DFT results

DFT (PBEsol) predicts that AuPd2Sn2 (Pmma) has a density of states within about 0.2 eV of the Fermi level of 0.389 states/eV per atom.

r2SCAN+SOC gives Nb5Se4 (I4/m) a density of states within about 0.2 eV of the Fermi level of 0.514 states/eV per atom.

optB88-vdW predicts that MgPd2Ag (F-43m) has a density of states within about 0.2 eV of the Fermi level of 0.327 states/eV per atom, a mean Fermi velocity of 7.988 10⁵ m/s and an energy relative to the P4/mmm structure of 77.68 meV/atom.

optB88-vdW predicts that HfPd2In (P4/mmm) has a density of states within about 0.2 eV of the Fermi level of 0.504 states/eV per atom and a mean Fermi velocity of 4.296 10⁵ m/s.

DFT (LDA) predicts that Sr2ZrRuO6 (I4/m) has a density of states within about 0.2 eV of the Fermi level of 0.307 states/eV per atom, a spin polarisation near the Fermi level of -74.57 % and a largest spin moment on one atom of 1.044 μB.

hybrid DFT (HSE06) predicts that TaHf6 (I4/mmm) (remark: doubtful) has a density of states within about 0.2 eV of the Fermi level of 1.123 states/eV per atom.

SCAN gives LaRuGeSi (P2_1/m) a density of states within about 0.2 eV of the Fermi level of 0.375 states/eV per atom.

DFT (r2SCAN) gives Nb2Si3C5 (I-4m2) a density of states within about 0.2 eV of the Fermi level of 0.241 states/eV per atom.

DFT (LDA) predicts that Nb7Pt (I4/mmm) has a density of states within about 0.2 eV of the Fermi level of 0.822 states/eV per atom.

DFT (r2SCAN) predicts that Nb4Au (Fmmm) (+1.2% uniaxial strain along [001]) has a density of states within about 0.2 eV of the Fermi level of 0.857 states/eV per atom, an energy relative to the unstrained cell of 0.814 meV/atom and a uniaxial stress, positive in tension of 1.728 GPa.

hybrid DFT (HSE06) predicts that Zr3W2 (I4/mmm) (-1.6% uniaxial strain along [001]) has a density of states within about 0.2 eV of the Fermi level of 0.901 states/eV per atom, an energy relative to the unstrained cell of 1.459 meV/atom and a uniaxial stress, positive in tension of -1.125 GPa.

r2SCAN+rVV10 gives PtB (R-3m) a density of states within about 0.2 eV of the Fermi level of 0.170 states/eV per atom and a mean Fermi velocity of 4.148 10⁵ m/s.

DFT (r2SCAN) predicts that ScCoTiSi2 (C2/m) (+3% biaxial strain in the (100) plane, other dimensions held) has a density of states within about 0.2 eV of the Fermi level of 0.601 states/eV per atom, an energy relative to the unstrained cell of 26.71 meV/atom and a mean in-plane stress, positive in tension of 9.248 GPa.

DFT (PBEsol) gives AuIn2 (Fm-3m) (-1.5% biaxial strain in the (110) plane) a density of states within about 0.2 eV of the Fermi level of 0.342 states/eV per atom, a mean Fermi velocity of 11.40 10⁵ m/s and a mean in-plane stress, positive in tension of -1.270 GPa.

PBEsol+SOC predicts that SmCo3B2 (P6/mmm) (-3.6% uniaxial strain along [0001]) has a density of states within about 0.2 eV of the Fermi level of 1.665 states/eV per atom, a largest spin moment on one atom of 5.243 μB and a largest orbital moment on one atom, in size of 2.188 μB.

DFT (PBEsol) predicts that Co3Au3Sn2 (P-4m2) (remark: doubtful) has a density of states within about 0.2 eV of the Fermi level of 0.769 states/eV per atom, a spin polarisation near the Fermi level of -5.88 % and a largest spin moment on one atom of 1.067 μB.